Calculated properties

Task: estimate the N12-SX result for ordered HgS$_{0.5}$Te$_{0.5}$ (110) (I$\bar{4}$2d) (slab thickness = 8.8 Å).
Answer: valence band maximum below the vacuum level 5.44 eV

Task: estimate the r²SCAN result for a slab cut parallel to the (010) plane of Pb$_{3}$Sn$_{2}$Se$_{5}$ (t$_{film}$ ≈ 9 Å, surface ∥ parent {100}_cubic, outermost Sn → Mg).
Answer: valence band maximum below the vacuum level 4.48 eV